- Hf₄S₃Se₃Te₂ [P3m1], neutral Hf vacancy (site 3 of 4), 36-atom cell: r2SCAN+D3(BJ) density of states within about 0.4 eV of the Fermi energy 0.102 states/eV per atom
- Ca₂ZnNSb [P4/mmm], neutral Zn vacancy, 30-atom cell: DFT (r2SCAN) density of states within about 0.4 eV of the Fermi energy 0.227 states/eV per atom
- Bi₅SbS₂Te₇ [Cm]: HSE06+D3(BJ) average electron effective mass 0.23 m0
- PtV₂Te₆ [C2/m], isolated sheet, 1 layer: HSE06+D3(BJ) (remark: doubtful: it includes the strain energy of another functional's geometry) E_form -0.25 eV per atom
- La2Cu3ZnSn4 [P-4m2]: r2SCAN-L density of states within about 0.4 eV of the Fermi energy 0.302 states/eV per atom
- Hf₄VS₈Se₂ [Cm]: HSE06+D3(BJ) (remark: doubtful: it includes the strain energy of another functional's geometry) E_form -1.63 eV per atom
- MnSnS₄, isolated sheet: hybrid DFT (HSE06) unit-cell edge length a 3.548 angstrom, lattice constant b 6.124 angstrom, thickness d from the bottommost to the topmost atom 2.816 angstrom
- HfGeS [P4/nmm], (100) face, 5.4 Å film: hybrid DFT (HSE06) vacuum work function 4.42 eV
- BaAg2InSe4 [I-42m], neutral In vacancy, 32-atom cell, from the pure elements: DFT (PBEsol) ΔE_f 3.64 eV
- LaPd2Hg2 [Fmmm]: DFT (r2SCAN) density of states within about 0.4 eV of the Fermi energy 0.523 states/eV per atom, shear modulus (VRH average) 8.02 GPa, polycrystalline Young's modulus (Hill) 23.37 GPa, Poisson's ratio (Voigt–Reuss–Hill average) 0.456, longitudinal sound speed in the polycrystalline material 2.986 km s⁻¹, shear sound speed (polycrystalline) 0.849 km s⁻¹
- Mn₂FeB₂ [P4/mbm], (101) face, 5.1 Å film: DFT (r2SCAN) (remark: doubtful) vacuum work function 4.18 eV
- MgZn₇SSe₇ [Cm], Cu-on-Zn substitution (site 5 of 5), 7.14% Cu: DFT (LDA) (remark: doubtful) net spin magnetic moment per cell 0.365 μ_B, maximum local spin moment 0.107 μ_B
- Ta₃NbV₂C₆ [P3m1], neutral C vacancy (site 6 of 6), 48-atom cell, from the pure elements: hybrid DFT (HSE06) (remark: doubtful: it includes the strain energy of another functional's geometry) ΔE_f -0.36 eV
- NaCl-type magnesium selenide, Cd-on-Mg substitution, 1 in 27: mBEEF calculated width of the largest electronic gap close to E_F 2.416 eV, calculated E_gap (HOMO-LUMO) 2.416 eV [experiment: undoped MgSe (zinc blende, F-43m): band gap 4.05 eV (300 K)]
- ScRuGa [P-62m], neutral Sc vacancy, 27-atom cell: DFT (LDA) density of states within about 0.4 eV of the Fermi energy 0.596 states/eV per atom
- TiIr2 [C2/m], Pt substituting for Ir (next to 7 Ir and 5 Ti), 1 in 24: DFT (r2SCAN) substitution energy E_sub -0.27 eV